DFT results

harmonic transition-state theory on optB88-vdW//rev-vdW-DF2 gives the reaction SiHCl* → SiCl* + H* on Mo(110) (remark: the same calculation in rev-vdW-DF2 missed its lab check on barriers) a log10 of the forward rate constant in s⁻¹ (200 °C) of 11.9, a log10 of the forward rate constant in s⁻¹ (300 °C) of 12.1, a log10 of the forward rate constant in s⁻¹ (400 °C) of 12.2 and a log10 of the backward rate constant in s⁻¹ (300 °C, per site at unit coverages) of 8.2. harmonic transition-state theory on RPBE//rev-vdW-DF2 gives the dissociation of adsorbed CH3CH(CH3)CH2C(CH3)CH3 into adsorbed CH3CH(CH3)CHC(CH3)CH3 and H on Ru(10-11) a log10 of the forward rate constant in s⁻¹ (200 °C) of 13.0, a log10 of the forward rate constant in s⁻¹ (300 °C) of 13.1, a log10 of the forward rate constant in s⁻¹ (400 °C) of 13.1 and a log10 of the backward rate constant in s⁻¹ (300 °C, per site at unit coverages) of 8.6.